Computed values

Crystal  System  Method  Remark  Shift per unit pressure of the (+1/0) defect level measured from the valence band edge, E<sub>T</sub> − E<sub>V</sub> [meV/GPa]  Linear pressure coefficient of E<sub>CBM</sub> − ε(+1/0) [meV/GPa]
rhombohedral lanthanum aluminium oxide  iron incorporated on the aluminum sublattice (FeAl), lowest-energy configuration for each charge state  HSE06  rough, as the host's stress is far from linear; the spin is unsure; not checked against measurements  42  -51